DFT results

PET-OMAD-S (machine-learned potential) gives TlZn4Cu5 (space group No. 123) (remark: without LO-TO splitting) a highest zone-center phonon of 200 cm⁻¹. DFT-r2SCAN predicts that Cu2Mo2O7 (space group P-1) (remark: without LO-TO splitting) has a highest zone-center phonon of 935 cm⁻¹. DFT-r2SCAN gives Pb3BaS4 (space group No. 123) (remark: without LO-TO splitting) a highest zone-center phonon of 236 cm⁻¹. PET-MAD-S 1.6+D3(BJ) (machine-learned potential) gives oxammite (C2H10N2O5) (P = 4 GPa) (remark: without LO-TO splitting) a highest zone-center phonon of 3312 cm⁻¹. SevenNet-l3i5 (machine-learned potential) predicts that BiNbSe4 (space group Pnna) (remark: without LO-TO splitting) has a highest zone-center phonon of 251 cm⁻¹. PET-MAD-S 1.6 (machine-learned potential) predicts that TlHg2La (space group No. 225) (remark: without LO-TO splitting) has a highest zone-center phonon of 102 cm⁻¹. MACE-MPA-0 (machine-learned potential) predicts that CrRuFeAl (space group F-43m) (remark: without LO-TO splitting) has a highest zone-center phonon of 336 cm⁻¹. PET-OMat-S+D3(BJ) (machine-learned potential) gives MgZn3Se2Te2 (space group Pmm2) (remark: without LO-TO splitting) a highest zone-center phonon of 311 cm⁻¹. DFT-PBEsol gives MoCo4Nb (space group No. 12) (remark: without LO-TO splitting) a highest zone-center phonon of 299 cm⁻¹. DFT-PBEsol gives ZrTi2C (space group No. 194) (remark: without LO-TO splitting) a highest zone-center phonon of 639 cm⁻¹. MACE-MPA-0 (machine-learned potential) predicts that CuLa2N3 (space group No. 71) (remark: without LO-TO splitting) has a highest zone-center phonon of 476 cm⁻¹. EAM (force field) gives Al2Cu2AgPt3 (space group No. 47) (remark: doubtful: it relaxed to a cell whose proportions differ from the given one's by over 8%; without LO-TO splitting) a highest zone-center phonon of 299 cm⁻¹. rigid-ion Morse (force field) predicts that Al2Ba2O5 (space group No. 123) (remark: without LO-TO splitting) has a highest zone-center phonon of 730 cm⁻¹. DFT (LDA) gives Zn4FeTi5 (space group No. 123) (remark: without LO-TO splitting) a highest zone-center phonon of 309 cm⁻¹. DFT-r2SCAN predicts that SrTiH4 (space group R-3m) (at 8 GPa) (remark: without LO-TO splitting) has a highest zone-center phonon of 1654 cm⁻¹. DFT-HSE06 gives Ir2FeW (space group No. 123) (remark: without LO-TO splitting) a highest zone-center phonon of 261 cm⁻¹. PET-OMAD-S (machine-learned potential) gives ordered Y3Sc0.5Al0.5N4 (space group No. 10) (remark: without LO-TO splitting) a highest zone-center phonon of 605 cm⁻¹. DFT-PBEsol gives CaPb3O4 (space group No. 65) (remark: without LO-TO splitting) a highest zone-center phonon of 387 cm⁻¹. DFT-r2SCAN gives B2 ZnCu ((111)-plane biaxial strain: +1.5%) (remark: without LO-TO splitting) a highest zone-center phonon of 212 cm⁻¹. PET-OMAD-S (machine-learned potential) predicts that PdPtSi (space group No. 62) (remark: without LO-TO splitting) has a highest zone-center phonon of 446 cm⁻¹. rVV10 gives C12H16Cl4N2O6Pt (space group P-1) (at 2 GPa) (remark: without LO-TO splitting) a highest zone-center phonon of 3500 cm⁻¹. r²SCAN+D3(BJ) gives C10H24Cu2N4O8 (space group P-1) (at 8 GPa) (remark: not the ground state; without LO-TO splitting) a highest zone-center phonon of 3256 cm⁻¹. SevenNet-0 (machine-learned potential) predicts that CuGdF6 (space group No. 166) (remark: without LO-TO splitting) has a highest zone-center phonon of 566 cm⁻¹. DFT-PBEsol predicts that GaAlCuY (space group No. 36) (remark: without LO-TO splitting) has a highest zone-center phonon of 323 cm⁻¹.